Simulation summary

Formula & Symmetry & System & Theory & Remark & Result \\
\hline
KMn$_{4}$As$_{3}$ & P4/mmm & - & HSE & - & computed E$_{g}$ (direct) 1.22 eV \\
CdRuBr$_{6}$ & C2 & - & r²SCAN+rVV10 & - & largest atomic magnetic moment 1.33 μB; saturation magnetization 0.00 T; energetic preference for ferromagnetism over the lowest-lying alternative ordering -11.2 meV per magnetic atom \\
double perovskite Ba$_{2}$MnReO$_{6}$ & - & - & r²SCAN & - & largest atomic magnetic moment 4.11 μB; absolute value of the spin polarization at E$_{F}$ 100 % \\
Ra$_{2}$AcNbO$_{6}$ & P2$_{1}$ & - & HSE & - & computed E$_{g}$ (direct) 5.04 eV; mass per unit volume 8.25 g/cc; E$_{hull}$ (compound itself excluded from the hull) 76 meV atom⁻¹ \\
TaVMn & Imma & - & r²SCAN & - & magnetic moment per atom 0.00 μB/atom \\
Er$_{2}$Ti$_{2}$ReSi$_{3}$ & I4/m & - & r²SCAN & 4f moments left out & largest atomic magnetic moment 0.92 μB; saturation magnetization 0.00 T; absolute value of the spin polarization at E$_{F}$ 0.0 %; energetic preference for ferromagnetism over the lowest-lying alternative ordering -27.7 meV per magnetic atom \\
NiHfF$_{6}$ & R$\bar{3}$ & element: Ni & PBEsol+U+V (U and V by linear response) & - & maximum local magnetic moment (PBEsol+U+V) 1.76 μB \\
BaHfSe$_{3}$ & Cmcm & - & G0W0@r²SCAN (with r²SCAN's spin-orbit coupling added) & - & computed minimum direct band gap (G0W0+SOC) 1.62 eV; computed ΔE$_{g}$ (direct minus fundamental, SOC-corrected G0W0) 0.40 eV \\
GdPd$_{6}$Pt & Fm$\bar{3}$m & - & r²SCAN & - & E$_{form}$ -0.46 eV atom⁻¹ \\
NaFeCr$_{2}$O$_{8}$ & C2/m & - & r²SCAN+U & - & mass per unit volume 3.22 g/cc; E$_{hull}$ (compound itself excluded from the hull) -27 meV atom⁻¹ \\
KU$_{2}$O$_{6}$ & P4/nmm & - & r²SCAN+U & - & mass per unit volume 6.69 g/cc; E$_{hull}$ (compound itself excluded from the hull) 33 meV atom⁻¹ \\
TlAlI$_{4}$ & Pmn2$_{1}$ & - & HSEsol & - & E$_{form}$ -0.76 eV atom⁻¹ \\
KNaSi$_{8}$ & Pm & - & r²SCAN+rVV10 & - & mass per unit volume 2.25 g/cc; E$_{hull}$ (compound itself excluded from the hull) 55 meV atom⁻¹; E$_{coh}$ 4.06 eV atom⁻¹; Fermi-level density of states 0.25 per eV per atom \\
Mg$_{4}$Mn$_{3}$Ni$_{6}$Sb$_{7}$ & R3 & - & r²SCAN & - & mass per unit volume 6.54 g/cc; E$_{hull}$ (compound itself excluded from the hull) 17 meV atom⁻¹; E$_{coh}$ 3.51 eV atom⁻¹; Fermi-level density of states 0.42 per eV per atom \\
Cr$_{2}$Pt$_{4}$Ge & I4/mmm & - & GGA-PBE & - & magnetic moment per atom 0.00 μB/atom \\
TaVB$_{4}$ & P6/mmm & - & r²SCAN & - & mass per unit volume 9.01 g/cc; E$_{coh}$ 6.96 eV atom⁻¹; Fermi-level density of states 0.37 per eV per atom \\